Computed values

crystal; symmetry; case; method; strain along the (0001) plane normal [%]
Na2Hg2CaBi2; R-3m; ε_biax = +1% in the (0001) plane; r²SCAN; -0.694
PtMo2Se2Te4; P-6m2; -1% biaxial strain in the (0001) plane; r²SCAN+rVV10; 0.801
Nb4MoSi3C8; P3m1; -1.6% biaxial strain in the (0001) plane; r²SCAN; 1.040
ordered Hg0.5Zn0.5S0.5Se0.5; R3m; ε_biax = +1.5% in the (0001) plane; PBEsol; -1.146